Computed values

Formula; Case; Theory; net spin moment inside the atomic spheres of the GeF at 15.37 fs [Bohr magnetons]; net spin moment inside the atomic spheres of the GeF at 31.95 fs [Bohr magnetons]; net spin moment inside the atomic spheres of the GeF at 50.79 fs [Bohr magnetons]; net spin moment inside the atomic spheres of the GeF at 73.67 fs [Bohr magnetons]; net spin moment inside the atomic spheres of the GeF at 96.55 fs [Bohr magnetons]; net spin moment inside the atomic spheres of the GeF at 122.71 fs [Bohr magnetons]
F-modified Ge(100) (6.3 F atoms/nm² added to the clean p(2×2) buckled-dimer surface); recoil ejection of GeF from the surface, 6.209 eV center-of-mass recoil of GeF along the outward normal, with its Ge atom 1.64 Å below the highest atom and 3 Ge-Ge bonds to the substrate, cell area 1.28 nm², T = 0 K, one trajectory; r2SCAN molecular dynamics; 0.00; 0.00; 0.00; 0.04; 0.00; 0.00